LaCo2GeP (I4mm)
functional: r2SCAN
maximum ρλ over the transport axes: 17.8 ×10⁻¹⁶ Ω m²
degree of spin polarization of the current: 33 %

Ca2Mg5Au3 (Cmc21)
functional: r2SCAN
E_f: -0.6 eV/atom

TlBaNbSe4 (P21/m)
functional: r²SCAN+rVV10
E_f: -1.2 eV/atom

Hf2V3Ge (P63/mmc)
functional: r2SCAN
total m_s (with SOC): 1.01 μB per formula unit

La3Zn4Sn2 (C2/m)
functional: r2SCAN
elastic stiffness constant C46: -3.0 GPa

Sc8IrGa3 (P63mc)
functional: r2SCAN
E_f: -0.7 eV/atom

NbV2Ru (P4/mmm)
functional: r2SCAN
energy width ΔE of the hyperbolic window: 0.00 eV
mean ε2 over 800–2500 nm (interband only, no Drude term): 58

C12H12N2O5SZn (P-1)
functional: r²SCAN+rVV10 shifted to the HSE06 gap
long-wavelength refractive index: 1.83
optical permittivity ε_opt: 3.35
optical constant n at 589 nm: 1.90
long-wavelength Δn: 0.466
double refraction for 589 nm light: 0.552
constringence: 16

bismuth selenite (Bi2(SeO3)3) (P21/c)
functional: r2SCAN
2p orbital population per O atom (occupied states): 4.9
DOS-weighted average of E − E_VBM over occupied O 2p states: -2.67 eV

HfZr8 (P6/mmm)
functional: r2SCAN
5d orbital population per Hf atom (occupied states): 2.8
hafnium 5d band centre (filled states only, Fermi level at zero): -1.69 eV
4d orbital population per Zr atom (occupied states): 3.1
zirconium 4d band centre (filled states only, Fermi level at zero): -1.54 eV

AcCoOsO6 (P312)
functional: r2SCAN
Curie-Weiss temperature θ_CW: 18 K

Fe3Ge4 (C2/m)
functional: r2SCAN
elastic stiffness constant C44: 84.7 GPa
elastic stiffness constant C55: 80.9 GPa
elastic stiffness constant C66: 66.4 GPa
elastic stiffness constant C15: -25.4 GPa
elastic stiffness constant C25: 12.7 GPa
elastic stiffness constant C35: -17.2 GPa

Ca3Au2Sb2 (C2/m)
functional: r²SCAN+rVV10
elastic stiffness constant C46: 0.0 GPa

Ca5LaIn6 (Cmmm)
functional: r2SCAN
bare conduction-electron plasma energy E_p: 4.56 eV
smallest eigenvalue of the unscreened plasma frequency tensor: 4.24 eV
lowest bulk plasmon energy: 10.63 eV
LSPR quality factor −ε′/ε″ (λ = 633 nm): 0.46
solar energy absorption of an opaque layer: 36 %
daylight transmittance of a 10 nm film: 27 %

Li5OsO5 (C2/m)
functional: r²SCAN shifted to the HSE06 gap
refractive index at 589 nm nearly parallel to a*: 2.05
refractive index n for 589 nm light polarised at 9° to the c axis: 2.14
refractive index n_b at 589 nm: 2.95

Nb2Mn3Ni (P63/mmc)
functional: r2SCAN
density of states at the Fermi level: 0.95 per eV per atom

Ag3UCl2F6 (C2/m)
functional: r²SCAN+U
magnetic moment per atom: 0.1 μB/atom

Ba2Ag5BiS6 (C2/m)
functional: r2SCAN
shear elastic modulus: 21.0 GPa
Young's modulus E: 56.0 GPa
Poisson ratio: 0.33
density: 6.08 g/cm³
bulk modulus (K): 54.8 GPa
A^U: 0.76

Au2TeSe (Cm)
functional: r²SCAN+rVV10
shear elastic modulus: 11.1 GPa
Young's modulus E: 29.8 GPa
Poisson ratio: 0.34
density: 10.1 g/cm³
bulk modulus (K): 21.6 GPa
A^U: 13

Y4CNS2 (P2/m)
functional: r2SCAN
energy width ΔE of the hyperbolic window: 0.03 eV
mean ε2 over 800–2500 nm (interband only, no Drude term): 0.31

Ba3SrGe2 (Ibam)
functional: r2SCAN
incompressibility: 20 GPa

Nb2Fe3Ge (P63/mmc)
functional: HSE06
computed band gap: 0.0 eV

CuTa2(P2O7)3 (P21/c)
functional: r²SCAN+U
mean atomic volume: 13 A^3/atom

K2TlFeF6 (P21/c)
functional: r²SCAN+U
V_zz at the K nucleus: -1.40 ×10²¹ V/m²
η_Q(K): 0.95
K NQCC (absolute value): 2.04 MHz
highest K NQR frequency: 1.16 MHz
V_zz at the Tl nucleus: -5.50 ×10²¹ V/m²
η_Q(Tl): 0.64